Calculated properties

According to MACE-MPA-0 (machine-learned potential), monoclinic Cu$_4$GeSe$_8$SnZn$_2$ [C2] has a volume of 23.3 Å³/atom. At the HSE06 level, CaFePN [P4/nmm] shows a volume of 13.2 Å³/atom.